{"compound": "boron nitride", "space_group": "No. 42", "system": "2D sheet, 5 ML", "method": "LDA", "direction-averaged hole mass m_h (harmonic mean) [m_0]": 0.907}